Simulation summary

the twin boundary on (111) in the C54 phase of TiSi2 (with a the shortest axis and c the longest) was studied in RPBE (remark: not checked against measurements), where its grain-boundary energy, γGB equals 0.811 J m-2.